MgZn3Se4 (P-43m), Ca on Mg's site, an ordered alloy by DFT (r2SCAN) → Q_Bader(Ca), q = 0 1.49 e